[WC] Al5As3Sb2 (Imm2): calculated minimum vertical band gap = 0.707 eV